First-principles data

We ran SevenNet-0 (machine-learned potential) on NiSc3BC3 (Cm) and found that its shear modulus (Hill average) is 55.98 GPa and its Young's modulus (Hill average) is 149.1 GPa. We ran SevenNet-0 (machine-learned potential) on Nb2SC (Imm2) and found that its shear modulus (Hill average) is 73.32 GPa, its Young's modulus (Hill average) is 195.8 GPa, its Poisson's ratio (Hill average) is 0.335, its longitudinal speed of sound in a polycrystal is 6.626 km/s, its transverse speed of sound in a polycrystal is 3.301 km/s and its elastic Debye temperature is 455.5 K. We ran SevenNet-0 (machine-learned potential) on fcc silver and found that its shear modulus (Hill average) is 15.75 GPa, its Young's modulus (Hill average) is 44.67 GPa, its elastic constant C11 is 104.2 GPa, its elastic constant C12 is 84.40 GPa and its elastic constant C44 is 21.49 GPa. In experiments on Ag (Fm-3m), the shear modulus is 28 GPa (single crystal), the Young's modulus is 82.7 GPa (isotropic), the C11 is 124 GPa (fcc, 298 K), the C12 is 97.3 GPa (0 K, adiabatic) and the C44 is 46 GPa (fcc, single crystal). We ran MACE-MPA-0 (machine-learned potential) on PbGe (F-43m) (on the lattice of SnGe) and found that its shear modulus (Hill average) is 14.53 GPa, its Young's modulus (Hill average) is 41.19 GPa, its elastic constant C11 is 93.16 GPa, its elastic constant C12 is 78.78 GPa, its elastic constant C44 is 23.18 GPa and its Poisson's ratio (Hill average) is 0.418. When rutile iridium oxide is calculated with PET-OMAD-S (machine-learned potential), the shear modulus (Hill average) is 100.5 GPa, the Young's modulus (Hill average) is 270.1 GPa, the elastic constant C11 is 322.5 GPa, the elastic constant C12 is 275.3 GPa, the elastic constant C13 is 202.6 GPa and the elastic constant C33 is 624.2 GPa. We ran PBE on rock-salt lithium hydride and found that its shear modulus (Hill average) is 43.58 GPa, its Young's modulus (Hill average) is 92.67 GPa, its elastic constant C11 is 82.01 GPa, its elastic constant C12 is 12.04 GPa and its elastic constant C44 is 50.48 GPa. Measurements on it find a shear modulus of 35 GPa (polycrystal, 298 K, 7Li isotope, ultrasound), a Young's modulus of 78.1 GPa (polycrystal, 298 K, 6Li isotope, ultrasound), a C11 of 67.2 GPa (298 K, adiabatic, 7Li isotope), a C12 of 14.85 GPa (single crystal, 298 K, natural Li isotopes, adiabatic) and a C44 of 47.2 GPa (0 K, adiabatic, 7Li isotope). When Sn2W (P6_422) is calculated with MACE-MPA-0 (machine-learned potential), the shear modulus (Hill average) is 45.66 GPa, the Young's modulus (Hill average) is 119.2 GPa, the elastic constant C11 is 152.2 GPa, the elastic constant C12 is 45.59 GPa, the elastic constant C13 is 84.79 GPa and the elastic constant C33 is 229.2 GPa. We ran CHGNet 0.3.0 (machine-learned potential) on hcp cobalt (P6_3/mmc) and found that its shear modulus (Hill average) is 33.67 GPa, its Young's modulus (Hill average) is 90.91 GPa, its elastic constant C11 is 181.2 GPa, its elastic constant C12 is 92.39 GPa, its elastic constant C13 is 48.81 GPa and its elastic constant C33 is 173.1 GPa. Experimentally, it has a shear modulus of 78.5 GPa (298 K), a Young's modulus of 207 GPa (hcp), a C11 of 295 GPa (ε, hcp, single crystal), a C12 of 165 GPa (hcp, single crystal, 298 K, adiabatic), a C13 of 102.7 GPa (hexagonal, single crystal, adiabatic) and a C33 of 358 GPa (hexagonal, 298 K). We ran MACE-MPA-0 (machine-learned potential) on NiCoFeMn (P2/m) and found that its shear modulus (Hill average) is 91.64 GPa, its Young's modulus (Hill average) is 227.6 GPa, its Poisson's ratio (Hill average) is 0.242, its longitudinal speed of sound in a polycrystal is 5.642 km/s, its transverse speed of sound in a polycrystal is 3.293 km/s and its elastic Debye temperature is 485.7 K. As measured, NiCoFeMn (Fm-3m) has a shear modulus of 77 GPa (polycrystal) and a Poisson's ratio of 0.22 (polycrystal). When 2H-Si0.5Ge0.5 is calculated with LDA, the shear modulus (Hill average) is 62.15 GPa, the Young's modulus (Hill average) is 150.2 GPa and the energy relative to the Pmc21 structure is 20.37 meV/atom. We ran PBE on ordered Sn0.75Ge0.25O2 (P2/m) and found that its shear modulus (Hill average) is 89.81 GPa, its Young's modulus (Hill average) is 230.9 GPa, its Poisson's ratio (Hill average) is 0.286, its longitudinal speed of sound in a polycrystal is 6.785 km/s and its transverse speed of sound in a polycrystal is 3.717 km/s. When Pb2AuZr (P4/nmm) is calculated with EAM (force field) (remark: doubtful: it relaxed to a cell whose proportions differ from the given one's by over 8%), the shear modulus (Hill average) is 11.18 GPa, the Young's modulus (Hill average) is 31.35 GPa, the elastic constant C11 is 69.67 GPa, the elastic constant C12 is 49.92 GPa, the elastic constant C13 is 48.93 GPa and the elastic constant C33 is 53.26 GPa.